{"compound": "monoclinic RbAgPuS3", "space_group": "P2_1/m, monoclinic", "method": "r²SCAN+rVV10", "silver site moment [μ_B]": -0.03, "plutonium site moment [μ_B]": 4.06}